RuPdGa2 (Fm-3m)
functional: PBEsol
volume: 13.7 Å³ per atom

In5N3Sb2 (R-3m, no. 166)
functional: PET-OMat-S (machine-learned potential)
lowest optical phonon at the zone centre (negative if imaginary): 15.56 cm⁻¹

ordered Mg0.2Zn0.8 (I4/m, no. 87)
functional: PBEsol
remark: without LO-TO splitting
highest zone-center phonon: 252 cm⁻¹

CsCdTlCl6 (P312), -1.5% biaxial strain in the (0001) plane
functional: PBEsol
theoretical smallest direct gap: 2.506 eV

RbAuF6 (R-3)
functional: SevenNet-0+D3(BJ) (machine-learned potential)
volume: 16.7 Å³ per atom

LaSe2 (Immm, no. 71)
functional: PBEsol
remark: doubtful
mean electronic relative permittivity: 7.863
long-wavelength refractive index (mean over directions): 2.804

MgHg3S4 (P-43m)
functional: PET-OMAD-S (machine-learned potential)
formation energy: -0.49 eV per atom

cubic AlSb, +0.75% shear deformation between [110] and [001]
functional: PET-OMAD-S (machine-learned potential)
lowest optical phonon at the zone centre (negative if imaginary): 308.8 cm⁻¹

RhMoHfTa (P4mm, no. 99)
functional: r2SCAN
formation energy: -0.48 eV per atom

ordered Mg0.5Hg0.5S (C2/m, no. 12)
functional: SG4
electron effective mass: 0.42 electron masses

MoTa3 (Fm-3m, no. 225)
functional: PBEsol
density of states within about 0.2 eV of the Fermi level: 1.039 states/eV per atom
mean Fermi velocity: 6.200 10⁵ m/s
Drude plasma energy (mean over directions): 8.535 eV
resistivity times mean free path, ρλ (mean over directions): 4.857 10⁻¹⁶ Ω m²

ordered PbS0.25Se0.75 (Pmmm, no. 47)
functional: PBEsol
remark: without LO-TO splitting
highest zone-center phonon: 179 cm⁻¹

Zn2AuMg (P4/mmm, no. 123)
functional: HSE06
bulk modulus: 80 GPa

Hf4CO3 (Pm-3m, no. 221)
functional: LDA
formation energy: -2.24 eV per atom

Pb4SrBaTe6 (C2/m, no. 12), -3.6% [010] uniaxial strain
functional: rev-vdW-DF2
energy relative to the unstrained cell: 6.156 meV/atom
uniaxial stress, positive in tension: -1.435 GPa

HfMoPt4 (Pmmm)
functional: r2SCAN
remark: without LO-TO splitting
highest zone-center phonon: 193 cm⁻¹